At the DFT-PBEsol level, the (110) surface of CoPtAgAl in F-43m (8.6 Å film) shows a vacuum work function of 4.79 eV.

At the DFT-PBEsol level, ordered Ta0.5Nb0.5P(11-20) surface in P-6m2 (8.2 Å thick) shows a vacuum work function of 4.19 eV.